{"formula": "(110) In₀.₅Ga₀.₅As capped with Al₂O₃", "case": "model's 4 As atoms bonded to two Ga, one Al and one In in the In0.5Ga0.5As in a stack", "xc": "PBEsol on HSE06 geometries", "remark": "atoms' shifts narrowly missed their lab check; one small model of the interface; the alloy is an ordered stand-in", "average As 3d binding-energy shift in the initial-state approximation, referenced to the mean of the arsenic atoms inside the In₀.₅Ga₀.₅As [eV]": -0.09, "minimum As 3d binding-energy shift in the initial-state approximation, referenced to the mean line inside the In₀.₅Ga₀.₅As [eV]": -0.43, "maximum arsenic 3d binding-energy shift neglecting final-state relaxation, relative to the In₀.₅Ga₀.₅As-interior mean [eV]": 0.09}